Calculated properties

## ABC-type thermal Ru ALD on Ru(10-15) (A = Ru(C6H6)(chd), B = O3, C = H2), doses: 10 Pa for 2 s then 100 Pa for 10 s then 100 Pa for 10 s, with 5 s purges, chd: 1,3-cyclohexadiene
a mean-field microkinetic model on optB88-vdW//rev-vdW-DF2 (worse than guessing on published processes) results
remark: this model missed its lab check; every site acts as a step edge in the model; the precursor already loosens a ligand as it lands; the model has no sink for the precursor's carbon, so any that stays limits growth; no growth of Ru; that may be false, as this functional puts deposition too far uphill; a gap in growth may be false, as a full layer can jam in the model
net Ru growth per cycle at 100 °C: 0.00 atoms/nm²
net Ru growth per cycle at 200 °C: 0.00 atoms/nm²